DFT results

compound & space group & system & method & mean nearest-neighbour (NN) spacing [Å] & slab thickness between the outermost nuclei [Å] & shortest interatomic distance [Å] \\
\hline
anatase TiO2 & I41/amd & (110) surface, 6.7 Å film & GGA-PBEsol & 1.846 & 5.588 & 1.786 \\